single Zn adatom on the Mg(0001) surface by r2SCAN+rVV10 => distance to the nearest Mg atom (at its lowest site) 2.72 Å, height above the clean surface's outermost atom (at its lowest site) 1.78 Å, magnitude of its Hirshfeld spin moment (at its lowest site) 0.00 μB, energy in the hcp hollow less that in the fcc hollow 0.042 eV